DFT results

Task: estimate the DFT (r2SCAN) result for Ca₂Ga₂In (space group Cmmm).
Answer: average QTAIM atomic volume of Ca 14.9 Å^3, average QTAIM atomic volume of In 38.7 Å^3 and average QTAIM atomic volume of Ga 26.6 Å^3

Q: What does DFT (r2SCAN) give for AsCsF₆Rb₂ (space group P2₁/c)?
A: The average QTAIM atomic volume of Cs is 35.9 Å^3, the average QTAIM atomic volume of Rb is 27.1 Å^3, the average QTAIM atomic volume of As is 11.1 Å^3 and the average QTAIM atomic volume of F is 17.6 Å^3.

Q: What does DFT (r2SCAN) give for BaCo2Al5 (space group Immm)?
A: The average QTAIM atomic volume of Ba is 26.3 Å^3, the average QTAIM atomic volume of Co is 31.1 Å^3 and the average QTAIM atomic volume of Al is 12.3 Å^3.

Q: What does DFT (r2SCAN) give for CoPtSn₄ (space group P4/mmm)?
A: The average QTAIM atomic volume of Co is 15.3 Å^3, the average QTAIM atomic volume of Pt is 24.2 Å^3 and the average QTAIM atomic volume of Sn is 21.5 Å^3.

Task: estimate the DFT (r2SCAN) result for HgK₂Np₃O₁₂ (space group C2/m).
Answer: average QTAIM atomic volume of K 22.5 Å^3, average QTAIM atomic volume of Hg 20.7 Å^3, average QTAIM atomic volume of Np 13.6 Å^3 and average QTAIM atomic volume of O 16.5 Å^3

Task: estimate the DFT (r2SCAN) result for Co₂TaTi₃ (space group P4/mmm).
Answer: average QTAIM atomic volume of Ti 10.5 Å^3, average QTAIM atomic volume of Ta 22.7 Å^3 and average QTAIM atomic volume of Co 17.1 Å^3

Task: estimate the DFT (r2SCAN) result for Nb₄Pd₂Ta₅ (space group C2/m).
Answer: average QTAIM atomic volume of Ta 17.2 Å^3, average QTAIM atomic volume of Nb 16.7 Å^3 and average QTAIM atomic volume of Pd 19.7 Å^3

Q: What does DFT (r2SCAN) give for GaLi₅O₄ (space group Pbca)?
A: The average QTAIM atomic volume of Li is 3.0 Å^3, the average QTAIM atomic volume of Ga is 9.2 Å^3 and the average QTAIM atomic volume of O is 17.5 Å^3.

Q: What does r2SCAN+U give for CrO₆TiY (space group Cc)?
A: The average QTAIM atomic volume of Y is 12.8 Å^3, the average QTAIM atomic volume of Cr is 6.2 Å^3, the average QTAIM atomic volume of Ti is 6.8 Å^3 and the average QTAIM atomic volume of O is 13.3 Å^3.

Task: estimate the DFT (r2SCAN) result for PmN (space group Fm-3m).
Answer: average QTAIM atomic volume of Pm 16.9 Å^3 and average QTAIM atomic volume of N 16.3 Å^3

Q: What does DFT (r2SCAN) give for BiMn₂Te (space group P6̄m2)?
A: The average QTAIM atomic volume of Mn is 14.6 Å^3, the average QTAIM atomic volume of Bi is 34.6 Å^3 and the average QTAIM atomic volume of Te is 34.4 Å^3.

Q: What does DFT (r2SCAN) give for NNi₂Si₂Sr (space group I4/mmm)?
A: The average QTAIM atomic volume of Sr is 16.6 Å^3, the average QTAIM atomic volume of Ni is 15.0 Å^3, the average QTAIM atomic volume of Si is 12.1 Å^3 and the average QTAIM atomic volume of N is 15.9 Å^3.

Q: What does r2SCAN+rVV10 give for BiSe₈Tl₄Y₃ (space group R3̄m)?
A: The average QTAIM atomic volume of Tl is 30.5 Å^3, the average QTAIM atomic volume of Y is 15.4 Å^3, the average QTAIM atomic volume of Bi is 23.3 Å^3 and the average QTAIM atomic volume of Se is 33.7 Å^3.

Q: What does DFT (r2SCAN) give for AlCa₂Ga₃Zn₄ (space group P4̄m2)?
A: The average QTAIM atomic volume of Ca is 14.3 Å^3, the average QTAIM atomic volume of Zn is 19.8 Å^3, the average QTAIM atomic volume of Ga is 21.7 Å^3 and the average QTAIM atomic volume of Al is 14.6 Å^3.

Task: estimate the DFT (r2SCAN) result for Ag₃Ca₅ (space group I4/mcm).
Answer: average QTAIM atomic volume of Ca 18.1 Å^3 and average QTAIM atomic volume of Ag 47.8 Å^3

Task: estimate the DFT (r2SCAN) result for GeHg₂O₄ (space group Fddd).
Answer: average QTAIM atomic volume of Hg 20.0 Å^3, average QTAIM atomic volume of Ge 8.0 Å^3 and average QTAIM atomic volume of O 13.9 Å^3

Task: estimate the DFT (r2SCAN) result for NiPtTaTi (space group P4mm).
Answer: average QTAIM atomic volume of Ti 9.8 Å^3, average QTAIM atomic volume of Ta 17.0 Å^3, average QTAIM atomic volume of Ni 12.9 Å^3 and average QTAIM atomic volume of Pt 20.2 Å^3

Q: What does DFT (r2SCAN) give for In₂Ir₂PdSnY₃ (space group Amm2)?
A: The average QTAIM atomic volume of Y is 15.1 Å^3, the average QTAIM atomic volume of Ir is 28.7 Å^3, the average QTAIM atomic volume of Pd is 22.2 Å^3, the average QTAIM atomic volume of In is 21.8 Å^3 and the average QTAIM atomic volume of Sn is 23.0 Å^3.

Q: What does DFT (r2SCAN) give for Ag₄Ga₂Zn (space group Immm)?
A: The average QTAIM atomic volume of Ag is 17.9 Å^3, the average QTAIM atomic volume of Zn is 14.5 Å^3 and the average QTAIM atomic volume of Ga is 15.9 Å^3.

Q: What does DFT (r2SCAN) give for CrFeGe2 (space group P21)?
A: The average QTAIM atomic volume of Cr is 10.9 Å^3, the average QTAIM atomic volume of Fe is 11.8 Å^3 and the average QTAIM atomic volume of Ge is 15.6 Å^3.

Task: estimate the DFT (r2SCAN) result for HfTi7N8 (space group Fm-3m).
Answer: average QTAIM atomic volume of Hf 10.1 Å^3, average QTAIM atomic volume of Ti 7.8 Å^3 and average QTAIM atomic volume of N 11.4 Å^3

Task: estimate the DFT (r2SCAN) result for Yb2SiO4(CO3) (space group P-1).
Answer: average QTAIM atomic volume of Yb 12.0 Å^3, average QTAIM atomic volume of Si 2.8 Å^3, average QTAIM atomic volume of C 2.7 Å^3 and average QTAIM atomic volume of O 13.2 Å^3

Task: estimate the DFT (r2SCAN) result for NpPuS3 (space group Pnma).
Answer: average QTAIM atomic volume of Np 20.3 Å^3, average QTAIM atomic volume of Pu 20.0 Å^3 and average QTAIM atomic volume of S 24.9 Å^3

Q: What does DFT (r2SCAN) give for Ba₃In₂Sr₃Zn (space group P6̄2m)?
A: The average QTAIM atomic volume of Ba is 37.2 Å^3, the average QTAIM atomic volume of Sr is 28.1 Å^3, the average QTAIM atomic volume of Zn is 50.4 Å^3 and the average QTAIM atomic volume of In is 66.8 Å^3.

Task: estimate the DFT (r2SCAN) result for CuSi₃Sr₂Zn₄ (space group P4̄m2).
Answer: average QTAIM atomic volume of Sr 18.0 Å^3, average QTAIM atomic volume of Cu 17.1 Å^3, average QTAIM atomic volume of Zn 16.4 Å^3 and average QTAIM atomic volume of Si 22.7 Å^3

Task: estimate the r2SCAN+rVV10 result for CdMgMnTe₃ (space group P3m1).
Answer: average QTAIM atomic volume of Mg 7.6 Å^3, average QTAIM atomic volume of Cd 24.1 Å^3, average QTAIM atomic volume of Mn 17.6 Å^3 and average QTAIM atomic volume of Te 49.5 Å^3

Task: estimate the r2SCAN+U result for Co7O2(AsO6)(AsO4) (space group Imma).
Answer: average QTAIM atomic volume of Co 9.7 Å^3, average QTAIM atomic volume of As 6.8 Å^3 and average QTAIM atomic volume of O 11.9 Å^3

Q: What does r2SCAN+rVV10 give for CH₅B₉Br₅Cs (space group P4/nmm)?
A: The average QTAIM atomic volume of Cs is 39.5 Å^3, the average QTAIM atomic volume of B is 6.1 Å^3, the average QTAIM atomic volume of C is 14.5 Å^3, the average QTAIM atomic volume of H is 10.9 Å^3 and the average QTAIM atomic volume of Br is 38.2 Å^3.

Q: What does r2SCAN+rVV10 give for C4H2CdN2O2 (space group C2/c)?
A: The average QTAIM atomic volume of Cd is 15.7 Å^3, the average QTAIM atomic volume of C is 7.9 Å^3, the average QTAIM atomic volume of O is 15.0 Å^3, the average QTAIM atomic volume of N is 11.3 Å^3 and the average QTAIM atomic volume of H is 6.3 Å^3.

Task: estimate the DFT (r2SCAN) result for Ga₅RhZr (space group P4/mmm).
Answer: average QTAIM atomic volume of Zr 14.8 Å^3, average QTAIM atomic volume of Rh 18.9 Å^3 and average QTAIM atomic volume of Ga 16.8 Å^3

Q: What does DFT (r2SCAN) give for AgLa₂Pd (space group P2₁/m)?
A: The average QTAIM atomic volume of La is 25.0 Å^3, the average QTAIM atomic volume of Pd is 29.1 Å^3 and the average QTAIM atomic volume of Ag is 30.2 Å^3.

Task: estimate the DFT (r2SCAN) result for As₂SiTi₃Zr₃ (space group P6̄2m).
Answer: average QTAIM atomic volume of Zr 16.3 Å^3, average QTAIM atomic volume of Ti 12.2 Å^3, average QTAIM atomic volume of Si 23.5 Å^3 and average QTAIM atomic volume of As 24.7 Å^3